First-principles data

1. MoOCl₂ on Si-terminated tetragonal MoSi₂(112) in the presence of preadsorbed oxygen (12.1 × 10¹⁴ atoms/cm²), supercell area of 1.24 nm²: rev-vdW-DF2 (remark: the surface itself rearranges; the layer rearranges into a higher form than its reference, and a lower one may exist; an adsorbed state may be short-lived; the layer has a lower arrangement that the search missed; may include a further rebuilding of the surface) d(Mo–O) in the adsorbate 2.10 Å
2. electron-impact cracking of SnF₄(PH₃) gas to SnF₄⁺ + PH₃ + 2e⁻: PBE0-D3(BJ)//ωB97X-D3(BJ) (remark: not checked against measurements) 0 K thermochemical threshold energy 14.45 eV
3. the reaction Ti(NH)I3* → TiNI3* + H* on N/Ti-terminated TiN(100): rev-vdW-DF2 (remark: this method missed its lab check) transition-state energy relative to the adsorbed reactant 1.54 eV
4. cubic diamond (C), point defect F_C, charge state +2, 1 unpaired electron, free-carrier scattering neglected, defect concentration 1 × 10²⁰ cm⁻³: r²SCAN + T-matrix and Boltzmann transport (remark: this method missed its lab check on dopants that give free carriers; leaves out scattering by the defect's spin or reorientation) mean phonon-defect scattering rate τ⁻¹ at 4 THz from the mass perturbation V_M alone 0.015 ns⁻¹, mean phonon-defect scattering rate τ⁻¹ at 6 THz from the mass perturbation V_M alone 0.082 ns⁻¹, mean phonon-defect scattering rate τ⁻¹ at 8 THz from the mass perturbation V_M alone 0.30 ns⁻¹, mean phonon-defect scattering rate τ⁻¹ at 12 THz from the mass perturbation V_M alone 2.3 ns⁻¹, mean phonon-defect scattering rate τ⁻¹ at 16 THz from the mass perturbation V_M alone 16 ns⁻¹, mean phonon-defect scattering rate τ⁻¹ at 24 THz from the mass perturbation V_M alone 26 ns⁻¹
5. Pt(MeCp)(CH3)2 adsorbed on Pt(111): optB88-vdW//rev-vdW-DF2 (remark: the same calculation in rev-vdW-DF2 missed its lab check) formation energy referenced to solid Pt and gas-phase CH₄ and H₂ 6.05 eV
6. Sb in place of one Si atom in the top plane of the Si-terminated NiSi2(111) surface: rev-vdW-DF2 z(Sb) − z(top atoms of clean surface) 0.59 Å, displacement Δr of Sb from its nominal lattice site 0.59 Å, r(Sb–nearest Ni) 2.60 Å, r(Sb–nearest Si) 2.99 Å, Bader charge on Sb 0.29 e, largest shift in a host atom's position 0.03 Å
7. gaseous BCl(NHtBu), name: (tert-butylamido)chloroboron: ωB97M-V//ωB97X-D3(BJ) (remark: not checked against measurements) first adiabatic ionization energy 6.11 eV
8. isolated system of one neutral fluorine atom and one neutral aluminum atom, putative electronic ground state: scalar-relativistic r²SCAN energy of the HOMO with the atoms 0.1 Å apart -2.18 eV, energy of the HOMO with the atoms 0.125 Å apart -1.63 eV, energy of the HOMO with the atoms 0.15 Å apart -2.89 eV, energy of the HOMO with the atoms 0.2 Å apart -6.74 eV, energy of the HOMO with the atoms 0.25 Å apart -8.10 eV, energy of the HOMO with the atoms 0.3 Å apart -6.74 eV
9. amorphous gallium-zinc oxide (1:1 Ga:Zn), Zn atom (bonded to 4 O; 3.47 Å from the defect) at an O vacancy holding one H (charge -1; as H on metal; the missing O was bonded to 2 Ga and 2 Zn; nearest metals Zn at 1.9 Å, Ga at 2.1 Å, Ga at 2.1 Å, Zn at 2.2 Å and Zn at 3.2 Å): HSE06 on r²SCAN geometries (remark: such values missed their lab check; a learned potential made the glass; metals trap two of the electrons, and in HSE06 such forms are almost never as stable as charge +1) ⁶⁷Zn NQCC (C_Q) -12.8 MHz
10. 4H-SiC (P63mc), F on C's site next to a vacancy of Si, 4H polytype, charge +2, spin 3/2, on the hexagonal site of Si and the quasi-cubic site of C, about Cs symmetry, nucleus: Si with 4 C at 1.84 to 1.89 Å, 1.84 Å from the atom with the most spin, mean of 4 alike: HSE06 (remark: a state with opposed spins is lower; not HSE06's ground state; the isotropic part lacks core polarization) ²⁹Si isotropic hyperfine coupling constant 11.0 MHz, ²⁹Si anisotropic HFCC A_aniso (A∥ = A_iso + 2A_aniso) 0.23 MHz
11. Si(110), with one H on each top Si atom, etch step (*Si)(*SiH)2SiH + H2O(g) + H2O(g) → (*Si)(*SiH)SiH(OH) + *SiH2 + H2O(g) (H2O breaking the Si-Si chain bond, with a second H2O as the proton's relay), 1.25 nm² cell: transition-state theory on rev-vdW-DF2//r²SCAN+rVV10 (remark: r2SCAN+rVV10 missed its lab check on barriers; a lower path may exist) base-10 logarithm of the first-order rate constant in s⁻¹ for reaction of the adsorbed reactant at 25 °C -20.6, base-10 logarithm of the first-order rate constant in s⁻¹ for reaction of the adsorbed reactant at 250 °C -8.0, base-10 logarithm of the first-order rate constant in s⁻¹ for reaction of the adsorbed reactant at 600 °C -1.5
12. aqueous half-reaction [Cu(OH)2(H2O)3] + H⁺ + e⁻ ⇌ [Cu(OH)(H2O)] + 3 H2O: ωB97M-V/C-PCM//B3LYP-D4 with no outer waters (remark: the same calculation in ωB97M-V/SMD missed its lab check) standard reduction potential vs. SHE 1.04 V
13. reaction Cu(iPr-amd)* → Cu(CH3CH(CH3)NC(CH3)NC(CH3)CH3)* + H* on Cu(111), iPr-amd: N,N'-diisopropylacetamidinate: r²SCAN+rVV10//rev-vdW-DF2 (remark: this method puts whole depositions too far uphill) Δ_rE for separately adsorbed species -0.04 eV
14. first intermediate in the aqueous oxidation of the Si-Si bond of SiH2(OH)-SiH(SiH3)2 (a cluster model of silicon) by H2O2, 3 further explicit waters, etchant at 1 mol/L, multistep oxidation; at this point: adduct: ωB97M-V/SMD//B3LYP-D4 Wiberg bond index of the Si–Si bond to the leaving group 0.89, IAO charge on the central Si atom 0.93 e, intrinsic atomic orbital (IAO) charge of the departing silicon -0.06 e
15. hexagonal TaN (P6̄m2), point defect Fᵢ, energetically preferred site, F with 3 Ta and 6 N neighbors: r²SCAN smallest ħω of the three localized F modes in a rigid host lattice 41 meV, ħω_2 of F in the frozen host (ω_1 ≤ ω_2 ≤ ω_3) 97 meV, highest vibrational mode energy ħω of F (host atoms fixed) 97 meV
16. hydroxyl-terminated wurtzite ZnO(0001) with bridging OH at a surface density of 5.6 nm⁻², C atom (in CH3; bonded to 3 H, and to Zn of the surface) of reacted InMe3 (split into C2H6In (on O) and CH3 (on Zn)), surface coverage 0.92 nm⁻²: r²SCAN+rVV10 (remark: the slab has an unscreened polarization field; other products may be lower) shortest C–H bond length 1.09 Å, largest bonded C–H distance 1.10 Å, distance from adsorbate C to the bonded surface Zn atom 1.98 Å, height above the topmost non-hydrogen atom of the adsorbate-free surface 0.8 Å
17. one K atom on free-standing graphene with a six-atom hole (one ring) whose 6 rim atoms are replaced by N: rev-vdW-DF2 on r²SCAN+rVV10 geometries (remark: the same calculation in r2SCAN+rVV10 missed its lab check) binding energy at the most stable site, relative to the free atom (positive = bound) 4.62 eV, most favourable site energy, adatom on the perfect sheet taken as zero -3.37 eV
18. amorphous SiO₂ with 4.1 OH/nm², reaction Mo(CO)6 → Mo(CO)5* + CO at a full inhibitor layer of CF3COOH (bound by CF3COOH + OH* → C2O2F3* + H2O; 3.4 per nm²), surface cell area 1.45 nm²: optB88-vdW//r²SCAN+rVV10 (remark: not checked against measurements; one patch of a glass that a learned potential made; the slab has a lower form) energy of the adsorbed products relative to the separated reactants 0.65 eV, overall reaction energy, separated reactants to separated products 0.88 eV
19. tetragonal Al₃Ti (I4/mmm), random distribution of interstitial oxygen, D0₂₂ structure, 12.0 defects per 100 lattice sites, static lattice, directionally averaged: PBEsol + Kubo-Greenwood (remark: not checked against measurements) residual (zero-temperature) resistivity 180 μΩ-cm, concentration-normalised residual resistivity of the defects 15 μΩ cm per % of sites
20. clean Mo(110) surface, MoOCl4 adsorbed on a full inhibitor layer of trimethoxy(propyl)silane (bound by Si(nPr)(OMe)3 → SiC5H13O2* + CH2O* + ½ H2; 2.0 per nm²), less one molecule per cell,, surface cell area 1.54 nm²: rev-vdW-DF2//r²SCAN+rVV10 (remark: not checked against measurements; its electronic state is in doubt) adsorption energy for molecular (undissociated) adsorption, negative if favourable -6.19 eV
21. a-HfO₂/a-In₃GaZn₂O₈ stack, at interface 2: HSE06 (remark: one small model of the interface; this method missed its lab check) E_V(a-In₃GaZn₂O₈) − E_V(a-HfO₂) -0.04 eV, E_CBM(a-HfO₂) − E_CBM(a-In₃GaZn₂O₈) 3.33 eV
22. amorphous MoO3 with 4.1 OH per nm² (a model of molybdenum's native oxide), reaction O-H* + Mo(NMe2)4 → O-Mo(NMe2)3* + HNMe2 (Mo(NMe2)4 = tetrakis(dimethylamido)molybdenum), 1.46 nm² cell: HSE06-D3(BJ)//r²SCAN+rVV10 (remark: r2SCAN+rVV10 missed its lab check on barriers; a higher saddle may lie on the way; a structure isn't fully relaxed; an unconfirmed saddle; one patch of a glass that a learned potential made) activation energy E_a referenced to the adsorbed state 1.05 eV, transition-state energy referenced to the reactants at infinite separation -2.00 eV
23. (001)-oriented polar orthorhombic Hf₀.₅Zr₀.₅O₂ (space group Pca2_1) between short-circuited oxygen-terminated IrO₂(100) electrodes, 8 cation planes thick, ordered alloy, rutile IrO2 strained to fit the film, abrupt single-domain model, polarization counted from cubic fluorite, polarized from bottom to top, with one O moved from the film's outermost layer into the electrode at the bottom interface, one per 79 Å², neutral cell: RPBE on r²SCAN+rVV10 geometries (remark: not checked against measurements; the defect is spread over several sites; an unfinished lab check has two electrodes in the wrong order; the film became distorted at an interface) E(O moved into electrode) − E(O on its original site) 5.11 eV
24. β-Si3N4(0001) with 6.0 NH2 and 6.0 NH per nm², etch step (*N)2(*NH)SiH + HF(g) + H2O(g) → (*N)2SiHF···*NH2 + H2O(g) (HF adding across the Si-N back bond (to *NH), with H2O as the proton's relay), 1.50 nm² cell: r²SCAN+rVV10 slab HOMO energy vs. vacuum after reaction, with any gas-phase product removed -4.47 eV, lowest unoccupied energy level of the slab relative to vacuum after the reaction step and removal of any gaseous product -0.68 eV, change in perpendicular dipole moment per cell from the starting surface to the end of the step (positive towards the vacuum, any evolved gas removed) -0.13 e Å